Calculated properties

Formula & Space group & Method & Remark & Top optical phonon [cm-1] \\
\hline
Ir$_{7}$NiGe$_{4}$ & No. 12 & SevenNet-l3i5 (machine-learned potential) & without LO-TO splitting & 265 \\